B24AuSi7 (P1), pair in the middle configuration / HSE (remark: doubtful: it includes the strain energy of another functional's geometry) / pair association energy (negative favors association) -1.236 eV
LaPd4Zn7Ga (Cm), far pair / r²SCAN (remark: doubtful: the cell may not be fully relaxed) / pair association energy (negative favors association) 0.045 eV